Computed values

Crystal	System	Functional	Remark	Result
HfF4(100) surface	reaction Hf(HCOO)2* + F* + HCOOH(g) → Hf(HCOO)3* + HF(g) at a top Hf atom (originally bonded to 6 F), 1.52 nm^2 surface supercell	rev-vdW-DF2//r2SCAN+rVV10	not checked against measurements	reaction energy for uptake of the ligand -0.32 eV
(001)Si/SiO2 structure at 1.5% equibiaxial compressive strain	Si atom (bonded to 1 H at 1.46 Å, 2 O at 1.62 to 1.76 Å and 1 Si at 2.31 Å; bonded to the added H; 0.2 Å into the Si from the interface) at interstitial H (charge +1; 0.5 Å into the amorphous SiO2 from the interface) in a stack	HSE06 ΔSCF	atoms' shifts narrowly missed their lab check; one small model of the interface; includes a wider rearrangement of the stack; the frozen core made Si's shifts 12% too large in test molecules	Si 2p CLS vs. the average BE inside defect-free Si 2.91 eV
isolated neutral Kr–Lu atom pair	head-on approach along the lowest potential curve found, at the stated c.m. energy	scalar-relativistic CCSD(T)	not checked against measurements	minimum internuclear distance at a collision energy of 1 eV 2.547 Å; minimum internuclear distance at a collision energy of 3 eV 2.179 Å; minimum internuclear distance at a collision energy of 10 eV 1.827 Å; minimum internuclear distance at a collision energy of 30 eV 1.513 Å; minimum internuclear distance at a collision energy of 100 eV 1.188 Å; minimum internuclear distance at a collision energy of 300 eV 0.923 Å
amorphous InGaZnO4 generated with a cooling rate of 3 K/ps	metal with a share of the trapped electrons at an O vacancy (charge 0)	r2SCAN ΔSCF	not checked against measurements; a learned potential made the glass; some sites may ionize in a larger cell; some sites include a lasting rearrangement of the glass	Zn 2p XPS binding-energy shift from the element's average in the defect-free film (mean over 11 Zn-occupied sites) -0.06 eV; minimum Zn 2p core-level binding-energy shift over 11 Zn sites (relative to the Zn mean in the defect-free film) -0.43 eV; Zn 2p core-level binding energy shift relative to the Zn average in the defect-free film (maximum over 11 sites where the atom is Zn) 0.25 eV; Zn 2p ΔBE spread (1σ over the 11 selected sites that are Zn) 0.25 eV
Ca-Ti co-doped wurtzite AlN with 8.33% Ca and 8.33% Ti on the cation sites	(0001) film, equibiaxial strain +1%, one SQS realization, cell contents Al40Ca4Ti4N48	r2SCAN+rVV10	this method missed its lab check	high-frequency dielectric constant perpendicular to the c axis 4.74; ε∞ parallel to c 5.01
aqueous H2O2 etch step on an oxidized Sn nitride surface (cluster Sn(OH)3-NHSn(OH)3, Sn-N bond broken, O-O bond kept)	with 3 more explicit water molecules and 1 mol dm⁻³ etchant, entering group attaches to the metal first, not the most favourable route found	ωB97M-V/SMD//B3LYP-D4	this method missed its lab check; the metal has fewer neighbors than in many solids, so may react far more easily than its film; the metal may hold too few waters; ωB97M-V's barriers on metals are below measured ones; forms with a further bridge, which can be much lower, were left out	ΔG‡(25 °C, largest rise from reactants or any earlier minimum) 120.4 kJ mol⁻¹
Ti(OtBu)4 adsorbed on hydroxylated α-Al2O3(0001), with 15.3 bridging OH per nm²	molecular adsorbate, areal density 0.73 nm⁻²	RPBE-D3//r2SCAN+rVV10	not checked against measurements	adsorption energy E_ads (negative = exothermic) -1.19 eV
polar orthorhombic (Pca21) ZrO2 with Ge on 6.25% of the cation sites	(001) film, -1% biaxial strain, Zr30Ge2O64 SQS cell, single domain, axis 1 = long axis, axis 3 ∥ P (fluorite reference)	GGA-PBEsol	not checked against measurements	elastic stiffness constant C11 351 GPa; elastic stiffness constant C22 371 GPa; elastic stiffness constant C33 384 GPa; elastic stiffness constant C23 136 GPa; elastic stiffness constant C13 113 GPa; elastic stiffness constant C12 149 GPa
bare GaAs(001)-β2(2×4)	reaction Ga(C2H5)3(g) → Ga(C2H5)2* + C2H5* (dissociative adsorption; Ga(C2H5)2 goes to the As atom and C2H5 to the Ga atom) at a threefold atom at the trench's edge and the dimer atom that it bears (bare Ga and bare As), periodic surface cell, 2.55 nm²	r2SCAN+rVV10	-	ZPE correction to the adsorption energy of the unreacted adsorbed state 0.04 eV; zero-point vibrational energy (ZPVE) correction to the reaction energy of the product relative to the separated reactants 0.02 eV
solid Ga(C7H9N)Cl2H (C7H9N has SMILES Cc1cncc(C)c1)	molecular crystal, SG P21/c, 4 f.u./primitive cell	rev-vdW-DF2	-	mass per unit volume 1.703 g/cm^3; unique-axis lattice constant 8.844 Å; lowest zone-centre optical phonon wavenumber 30 1/cm
model SiOCH: methylated a-SiO2, 2.8 Si-CH3 nm⁻², 1.4 OH nm⁻²	reaction O-H* + SiMe3(OMe) → O-SiMe3* + MeOH (SiMe3(OMe) = methoxytrimethylsilane), simulation cell cross-section 1.45 nm²	optB88-vdW//r2SCAN+rVV10	not checked against measurements; one patch of a glass that a learned potential made; the slab may have a lower form	ΔE_rxn (separated reactants → adsorbed products) -1.06 eV; reaction energy from the separated reactants to the separated products -0.53 eV; by-product desorption energy 0.54 eV
isolated neutral Si–Sb atom pair	vs. Ecm, classical scattering on the repulsive part of V(r), lowest state found	scalar-relativistic PBE0	not checked against measurements; the basis may hold a barely bound electron too tightly	transport cross section at 3000 eV 0.591 Å²
180° domain wall on (100) in polar orthorhombic (Pca21) HfO2	with the tetragonal pattern reversed and the polar layers in register, strained across the polar axis by 0% along a and +1.5% along b	HSE06 on r2SCAN+rVV10 geometries	not checked against measurements	computed VBM–CBM gap (of a single domain, on the supercell's k-mesh) 6.08 eV; computed VBM–CBM gap (with the walls, on the supercell's k-mesh) 6.06 eV; valence-band offset relative to a single domain -0.03 eV; Ec − Ec(single domain) -0.05 eV
dissociative (e,2e) reaction of gas-phase GaCl(OH2) leading to neutral Ga(OH2) and the Cl⁺ ion	-	CCSD(T)//ωB97X-D3(BJ)	not checked against measurements	minimum energy thermochemically required for the reaction at 0 K 17.72 eV
near-interface interstitial H atom in the pseudomorphic Al0.25Ga0.75N-on-GaN(0001) stack	2.7 Å into the GaN from interface 1, the Ga face, (0001), of GaN against Al0.25Ga0.75N, bonded to 1 Ga + 1 N at charge +1, bonded to 3 Ga at charge -1	r²SCAN	one site in one model; one charge is only metastable; the same calculation in HSE06 missed its lab check	ε(+1/0) − E_VBM, GaN 2.99 eV
gaseous Ru(EtCp)(dmpd)	10 Pa in 100 Pa of N2, dmpd: 2,4-dimethylpentadienyl	unimolecular rate theory on ωB97M(2)//PBE0-D3(BJ)	the same calculation in ωB97M-V missed its lab check on main-group rates	decadic logarithm of the maximum total rate coefficient for single-step unimolecular decomposition in s⁻¹ at 100 °C -29.1; decadic logarithm of the maximum total rate coefficient for single-step unimolecular decomposition in s⁻¹ at 200 °C -18.8; decadic logarithm of the maximum total rate coefficient for single-step unimolecular decomposition in s⁻¹ at 300 °C -12.1; decadic logarithm of the maximum total rate coefficient for single-step unimolecular decomposition in s⁻¹ at 400 °C -7.4; temperature for an upper-limit total one-step unimolecular decomposition rate of 0.01 s⁻¹ 565 °C